Computed values

compound; space group; system; method; surface energy [J m⁻²]
Nb2Ir2InSb; I-42d; (101) surface, ending in half a plane of Ir over NbSb; r2SCAN; 2.29
monoclinic lanthanum disulfide; -; (100) face, S-terminated, with La beneath; r2SCAN; 0.59
Zr5GeSb3; P63/mcm, no. 193; (0001) face, terminated by half a layer of Zr2Ge, with Zr3Sb3 beneath; r2SCAN; 1.38
Ba2TaO4; I4/mmm, no. 139; (001) face, BaO-terminated, with TaO2 beneath; r2SCAN; 0.39
tolovkite (IrSbS); P213; (110) surface, ending in S over Ir; r2SCAN; 1.62
perovskite TbRhO3; -; (001) face, terminated by 2 O, with O beneath; r2SCAN; 1.89
Ca3GeN; Pm-3m; (210) surface, ending in half a plane of Ca2N over CaGe; r2SCAN; 1.00
BiGaAl2O6; C2/c, no. 15; (100) face, AlO2-terminated, with O beneath; r2SCAN; 0.61
potassium oxopentachloromolybdate(V); Pnma, no. 62; (001) face, Cl-terminated, with OCl and Cl beneath; r²SCAN+rVV10; 0.21
CaMg2Ag2Sn2; R-3m, no. 166; (01-12) face, terminated by half a layer of Ca, with Ag beneath; r2SCAN; 0.88
Bi3GaS6; Cmc21, no. 36; (130) face, S-terminated, with BiS beneath; r²SCAN+rVV10; 0.47
silver metasilicate; P212121, no. 19; (010) face, Ag-terminated, with O and AgSi beneath; r2SCAN; 0.82